Simulation summary

1. ordered W₁.₅Mo₁.₅Pt [P4̄m2]: r2SCAN cell length a 3.964 Å, c-axis lattice parameter 7.882 Å, theoretical density 16.48 g/cc, average nearest-neighbor distance 2.794 Å
2. OsSi₄P₄ [P1], +1.5% uniaxial strain along [010]: r2SCAN (remark: without LO-TO splitting) top zone-centre optical mode 522 cm-1
3. fluorite CdF₂ [Fm3̄m], -1.5% uniaxial strain along [111]: r2SCAN ΔE vs. the undeformed cell 0.729 meV atom⁻¹, σ (uniaxial, tension positive) -1.091 GPa
4. Cu₂AlBS₄ [I4̄], -0.8% biaxial strain in the (001) plane: HISS calculated minimum direct band gap 3.545 eV, ΔE vs. the undeformed cell 0.828 meV atom⁻¹, mean biaxial stress (tension positive) -1.034 GPa
5. MgSbO₂F [P2₁/m], -1% uniaxial strain along [001]: r2SCAN+rVV10 frequency of the lowest Γ-point optical mode (negative values denote imaginary frequencies) 83.52 cm-1
6. InAl₂N₃ [P3̄m1], +3% uniaxial strain along [1-100]: r2SCAN volume per atom 9.9 Å^3/atom
7. Tl₂ZrF₆ [P3̄m1], +1% biaxial strain in the (0001) plane: vdW-DF2 volume per atom 18.2 Å^3/atom
8. SrBiAsO₆ [P312]: HSE06 calculated minimum direct band gap 3.321 eV